With DFT-HSE06, we obtain for La4 O12 Ti3 (R-3) an E_form of -3.5 eV/atom.

Calculations on Ga7 Li2 (Cm) with DFT-r2SCAN yield an average volume per atom of 19 Å3/atom.

Calculations on Ge1 N3 P1 (P21) (temperature: 300, mass of: Ge, mass: 118.7) with Boltzmann equation in the hybrid HSE06, with Ge's mass set to 118.7 yield an average lattice thermal conductivity at 300 K from the Boltzmann transport equation (HSE06, mass of one element changed) of 51.41 W m-1 K-1, a largest principal value of the HSE06 BTE lattice thermal conductivity tensor at 300 K after mass substitution on one element of 59.15 W m-1 K-1, a smallest eigenvalue of κ_lat (HSE06, phonon BTE, T = 300 K, one element's mass altered) of 43.90 W m-1 K-1, a HSE06 BTE anisotropy factor of κ_lat (max/min over directions) at T = 300 K with the mass of one atomic species changed of 1.35, an average isotopically pure lattice thermal conductivity at 300 K (BTE, HSE06, atomic mass of one element changed) of 56.37 W m-1 K-1 and an average phonon linewidth-to-frequency ratio at 300 K from the HSE06 Boltzmann transport equation with the mass of one element altered of 0.49 %.

With DFT-PBEsol, we obtain for wurtzite zinc oxide (P63mc) a compression modulus of 145 GPa. When it is measured, the bulk modulus is 139 GPa (wurtzite).

Calculations on the C1 V3(041) surface (Cmcm) with DFT-r2SCAN yield a surface formation energy of 2.9 J/m^2.

Calculations on Ag1 Ni1 Y1 (Cmcm) with DFT-r2SCAN yield a G-modulus of 33 GPa and a modulus of elasticity of 88 GPa.

With DFT-PBEsol, we obtain for simple cubic barium bismuthate (wavelength: 633, thickness: 10) a smallest eigenvalue of the plasma frequency tensor of 4.01 eV, a ratio of the second-largest to the largest principal plasma energy of 1, a transparency bandwidth above the lowest plasmon energy of 0.72 eV, a R at 633 nm of 3 %, a Q_LSP (−ε′/ε″) at 633 nm of 0.00 and a lightness L* of 37.

Calculations on Ba2 O8 Sn3 (C2/m) with r²SCANh, of the electrons alone, at long wavelengths yield a refractive index anisotropy (Δn) of 0.077 and a real part of the refractive index of 1.843.

With derived from displacements and Berry phases for the dielectric response (r²SCAN), we obtain for O6 Ru2 Sr1 (P-31m) a lowest polar phonon frequency of 127 1/cm.

With DFT-HSE06, we obtain for KCuZnTe2 (I-4m2) a calculated E_gap of 2.0 eV.

With r²SCAN, from the optical spectrum, we obtain for Al1 Mg4 Sc3 (Immm) a free-carrier plasma frequency ωp of 3.32 eV.

With DFT-r2SCAN, we obtain for Al4 As4 Cd1 Se1 (Imm2) a net magnetization of 0.0 μ_B/atom.